Simulation summary

Q: What does DFT-r2SCAN give for an In atom (bonded to 4 O; 3.98 Å from the defect) at interstitial H (charge +1; as a hydroxyl; nearest metals Zn at 2.4 Å, Ga at 2.5 Å, Zn at 2.7 Å, Zn at 3.3 Å and Zn at 3.3 Å) in low-density amorphous structure of InGaZnO₄ at 4.75 grams per cubic centimetre (remark: not checked against measurements; a learned potential made the glass; includes a lasting rearrangement of the glass; without the cell's charged background, about 0.2 eV higher per unit of positive charge; with the core hole its sign may differ)?
A: The initial-state In 1s binding-energy shift (relative to its element's mean in the defect-free film) is -0.03 eV and the initial-state In 1s binding-energy shift (relative to the same atom without the defect) is 0.35 eV.